DFT results

compound; symmetry; functional; magnetic moment [μB/atom]
Fe3Am(BO3)4; C2, #5; r2SCAN+U; 0.0
La2Sc4Sn3O2; I4/mmm, #139; DFT (r2SCAN); 0.1
V4SnC2Sb; P-6m2, #187; DFT (r2SCAN); 0.0
CoBi2; C2/m, #12; r2SCAN+rVV10; 0.0